Within r2SCAN meta-GGA, a Zn atom (bonded to 3 O; 3.92 Å from the defect) at an O vacancy (charge 0; the missing O was bonded to 2 In and 2 Zn; nearest metals Zn at 1.5 Å, Zn at 1.6 Å, In at 2.3 Å, In at 2.6 Å and Zn at 2.9 Å) in amorphous indium zinc oxide with an atomic In:Zn ratio of 1:2 (remark: not checked against measurements; a learned potential made the glass; with the core hole its sign may differ) is found to have a ΔEB(Zn 1s, initial state) with respect to the pristine-film Zn average of 0.71 eV and a Zn 1s binding energy shift in the initial-state approximation, relative to the same atom without the defect of -0.06 eV.